* Cl-covered TiN(100) at a coverage of 5.6 Cl atoms/nm², starting from the clean surface, 0.71 nm² cell: r2SCAN+rVV10 mean QTAIM (Bader) atomic charge in the starting surface, surface Ti subsequently bonded to 1 added Cl 1.84 e, mean Bader charge of surface Ti bonded to 1 added Cl, after modification 2.00 e, average initial length of the Ti–N back bonds left unbroken by the modification, for surface Ti atoms that bond to 1 added Cl 2.092 Å, mean Ti–N back-bond length after modification, intact back bonds of surface Ti bonded to 1 added Cl 2.155 Å
* wurtzite aluminium nitride [P63mc, #186], Ni_i, charge +2, 2 unpaired electrons, no free-carrier scattering, 1e20 defects/cm³, averaged over directions: PBEsol (partly with r2SCAN force constants) + T-matrix and Boltzmann transport (remark: the same calculation in r2SCAN missed its lab check on dopants that give free carriers; the defect's scattering is probably a little low; leaves out scattering by the defect's spin or reorientation) lattice thermal conductivity at 300 K with defect scattering from force-constant changes only (defect mass neglected) 196 W/(m K)
* zircon-type ZrSiO4, K_i: r2SCAN with HSE06 band edges (remark: a lower state may be missing; the carriers may be the host's own; the host's gap may be too narrow; the carriers probably lie mostly on the host's atoms) (+1/0) level relative to the valence band maximum 5.15 eV, (+1/0) level's depth below the conduction band minimum 1.30 eV
* hydroxylated α-Al2O3(0001) surface with 15.3 bridging OH groups per nm², band of the bend of OH bonded to two Al (the 2nd highest in wavenumber of 3 such; 2 modes per cell) at the reacting site after the step O-H* + MoF6 → O-MoF5* + HF, 1.4 nm² cell: r2SCAN+rVV10 (remark: not checked against measurements; the product may have lower forms) surface-normal component of the infrared intensity per cell 13 km/mol
* hydroxylated m-HfO2(-111) slab with 2.3 singly coordinated and 2.3 bridge-bonded OH groups per nm² of surface, surface O atom (bonded to Hf, and to Si of the adsorbate; accepting an H bond from O; level with the adsorbate-free surface's top heavy atom) beside the adsorbed product of the step O-H* + Si(nPr)(OMe)3 → O-Si(nPr)(OMe)2* + MeOH, coverage 0.76 per nm²: r2SCAN ΔSCF on r2SCAN+rVV10 geometries (remark: its lab check passed, but had no case like this; the product may have lower forms) O 1s XPS binding energy referred to the vacuum level of the surface before adsorption and calibrated to a single measured peak 535.09 eV, binding energy offset of the oxygen 1s photoemission peak from the substrate's own peak -0.11 eV, O 1s core-level shift excluding final-state screening, relative to the same line of the substrate -0.68 eV, O 1s final-state shift vs. the substrate line 0.57 eV
* 4H-carborundum, O_i–Be_Si center, 4H polytype, charge -2, Cs symmetry, local vibrational mode: the 3rd highest of 5, mostly of atoms other than the defect's O and Be, in a phonon gap: PBEsol at r2SCAN's lattice (remark: its lab check passed, but had no case like this) harmonic frequency 686 cm^-1
* Ar + Pt system (two neutral atoms in free space), lowest electronic state found, relative to the separate atoms: scalar-relativistic LDA (remark: not checked against measurements; lacks spin-orbit coupling, which matters here) interatomic potential at 1.6 Å 6.796 eV, interatomic potential at 1.8 Å 1.411 eV, interatomic potential at 2 Å -0.333 eV, interatomic potential at 2.2 Å -0.655 eV, interatomic potential at 2.4 Å -0.508 eV, interatomic potential at 2.6 Å -0.267 eV
* a-InGaZnO (In:Ga:Zn = 2:1:2), O atom (bonded to 1 In and 2 Ga at 1.83 to 2.14 Å), defect-free, quenched sample 3: HSE06 on r2SCAN geometries (remark: such values missed their lab check; a learned potential made the glass; the sign means little, as η is near 1) ¹⁷O QCC (C_Q) 5.06 MHz
* diffusion of subsurface H toward the Cu(100) surface, 1.7 H atoms/nm², from its most stable site 2.15 to 4.3 Å deep to that up to 2.15 Å deep: RPBE on rescaled rev-vdW-DF2 geometries E_a (overall, without ZPE) 0.38 eV
* a single Al adatom at an A step (with a square microfacet), with Mn in every second site of its edge, of Al(111): r2SCAN+rVV10 (remark: this method missed its lab check on barriers; the search for paths was incomplete; the adatom is partly embedded, or the surface buckles under it; the added element's arrangement is assumed) migration barrier along the step bottom, by hopping 0.517 eV
* fluorinated (110) face of rutile-phase SnO2 carrying 9.3 fluorine atoms per square nanometer, reaction SnH2* + F* + H2(g) → SnH3* + HF(g) at a top Sn atom (originally bonded to 5 O and 1 F), 1.29 nm² cell: ωB97M-V//r2SCAN+rVV10 (remark: not checked against measurements; a state may be metastable; sensitive to the slab's thickness) energy change on ligand uptake 2.02 eV
* thiophene adsorbed on amorphous SiO2 with 4.1 OH per nm², coverage 0.69 per nm², intact: r2SCAN+rVV10 (remark: one small patch, and a learned potential made the glass; the surface is metastable, as it has a lower form) length of the shortest O-H···S H-bond, measured from the surface H atom to the acceptor 2.40 Å
* scandium trialuminide [Pm-3m, #221], Ni diffusion via vacancies, on Al's site, paired with a vacancy of Al: r2SCAN Q_B(Ni, TS) from Bader charge analysis -1.31 e, Ni magnetic moment at the saddle point 0.0 μ_B, saddle-point relaxation volume -2.9 Å³, shortest Ni-Al interatomic distance at the saddle point 2.61 Å, shortest Ni-Sc interatomic distance at the saddle point 2.84 Å
* near-interfacial Si DB (back bonds to 2 O and 1 Si) in the SiO2/Si0.75Ge0.25(110) structure with Si0.75Ge0.25 constrained in-plane to the Si lattice, 1.4 Å into the amorphous SiO2 from interface 1, total charge +1, reaction: Si-H → bare Si + H in a nearby bond: r2SCAN (remark: one path at one site in one model; the same calculation in HSE06 missed its lab check) reverse activation energy 0.45 eV
* glassy Ga2O3, O atom (of a hydroxyl; neighbours Ga at 1.87 Å (which has 4 O), Ga at 1.95 Å (5 O); H at 1.002 Å; 1.0 Å from the defect) at interstitial H (charge +1; as a hydroxyl; nearest metals Ga at 2.4 Å, Ga at 2.4 Å, Ga at 2.7 Å, Ga at 2.7 Å and Ga at 2.7 Å), 1 eV broadening, energy scale calibrated to ZnO's measured peak: r2SCAN with half a core hole (remark: not checked against measurements; a learned potential made the glass) peak absorption cross section at the oxygen K edge (1st peak out of 2) 0.89 Mb, X-ray absorption cross-section σ at the 2nd of 2 O K-edge peaks 1.61 Mb
* one F atom replacing one O atom in a-InGaZnO4, mean over 3 sites with 2 In + 1 Ga + 1 Zn around the replaced O: HSE06 (remark: a learned potential made the glass; not checked against measurements; some sites trap no further electrons; some of its traps are shallow in r2SCAN, and may ionise in a larger cell) (+1/-1) level's depth below the conduction band minimum -0.68 eV
* Σ59(553)[1-10] symmetrical tilt boundary in an fcc Rh bicrystal: r2SCAN (remark: not checked against measurements) separation energy 3.68 J/m2
* gas-phase reaction SiI3OH → SiI2OH + I: rev-vdW-DF2//PBE0-D3(BJ) (remark: not checked against measurements) reaction enthalpy at 298 K 267.9 kJ mol⁻¹
* bare Ru(0001), reaction MoCl5 → MoCl4* + Cl*, 1.01 nm² cell, gas at 10 Pa: transition-state theory on optB88-vdW//r2SCAN+rVV10 (remark: r2SCAN+rVV10 missed its lab check on sticking probabilities) Arrhenius activation energy referenced to the adsorbed state at 250 °C 0.14 eV, log10 of the surface reaction rate constant relative to the adsorbed state, k in s⁻¹, T = 250 °C 11.4, log k_b (base 10, backward reaction, s⁻¹) at 250 °C 4.9, log10 of the fraction of impinging molecules that react at 250 °C 0.0
* B–O hydrolysis by H2O(l) in borosilicate glass modeled as the BF2–OSi(OH)3 cluster, 3 further explicit waters, in pure water, associative path: LC-ωPBE-D3(BJ)/SMD//B3LYP-D4 (remark: this method missed its lab check; the change with temperature is unreliable) lg(k/s⁻¹) per bond from Eyring theory in pure H2O at 80 °C 5.4, lg(k/s⁻¹) per bond from Eyring theory in pure H2O at 160 °C 7.0
* F-loss channel forming NbCl4⁻ in DEA to gaseous NbFCl4: B2GP-PLYP-D3(BJ)//ωB97X-D3(BJ) (remark: not checked against measurements) thermodynamic energy threshold E_thr at 0 K 2.08 eV
* gaseous Fe(OH)⁻, quintet, anion of: hydroxoiron: ωB97X-D3(BJ) harmonic normal-mode frequency no. 1 of 3 counted from the lowest 521 cm^-1, harmonic normal-mode frequency no. 2 of 3 counted from the lowest 547 cm^-1, harmonic normal-mode frequency no. 3 of 3 counted from the lowest 3865 cm^-1
* gas-phase dissociation Ru(allyl)Br(CO)⁺ → Ru(allyl)Br + CO⁺: ωB97M-V//ωB97X-D3(BJ) (remark: not checked against measurements) D(0 K) 7.86 eV
* a-InGaZnO (In:Ga:Zn = 2:1:1), O atom (bonded to 4 In at 2.10 to 2.33 Å), defect-free, quenched sample 3: r2SCAN with semicore states (remark: such values missed their lab check; a learned potential made the glass) ¹⁷O QCC (C_Q) 2.42 MHz